Calculated properties

vacuum-separated Hf0.5Zr0.5O2 (101) slab containing 6 cation planes and constructed from the tetragonal structure (space group P42/nmc), indexed on a 3.6 × 3.6 × 5.2 Å cell, Hf and Zr in alternate planes, with 2 H2O taken up on each face, doped with 1 Si for Hf per 45 Å² cell, dopants in the middle layers by one-shot HSE06 on r2SCAN+rVV10 orbitals and geometries (remark: not checked against measurements) -> energy to dissolve Si, consuming low cristobalite and producing monoclinic HfO2 1.133 eV per Si